First-principles data

Task: estimate the r²SCAN+rVV10 result for the band of the bend of OH bonded to Si and Zr (mixed with the Si-O stretch of OH bonded to Si; one mode per cell) at the reacting site after the step Zr-O-H* + Hf(NMe2)4 → Zr-O-Hf(NMe2)3* + HNMe2 (earlier: ZrCl4 binds at O-H and loses Cl as HCl, then H2O replaces the grafted group's Cl with OH, releasing HCl (three times)) on hydroxylated α-cristobalite SiO2(101) (single silanols, 4.9 OH/nm²) (1.6 nm² per periodic cell) (remark: not checked against measurements; the product may have lower forms).
Answer: infrared intensity per cell for polarization perpendicular to the surface 3.8 km/mol

Task: estimate the HSE06-D3(BJ)//r²SCAN+rVV10 result for the reaction O-H* + FeCp2 → O-Fe(C5H5)* + CpH (first ligand exchange) on hydroxylated monoclinic HfO2(-111) with 2.3×10¹⁴ cm⁻² terminal and 2.3×10¹⁴ cm⁻² bridging OH groups (in-plane supercell area 1.31 nm²) (remark: not checked against measurements; the path was followed in a higher electronic state).
Answer: E_rxn with the gaseous product still adsorbed, relative to the separated reactants 0.43 eV and E_des of the gaseous product -0.36 eV